At the r2SCAN level, La2Ti2O7 (C2/m) shows a shear modulus of 26 GPa and an elastic modulus (E) of 70 GPa.
At the r2SCAN level, ordered In0.75Al1.25O3 (Ia-3d) shows a shear modulus of 95 GPa and an elastic modulus (E) of 243 GPa.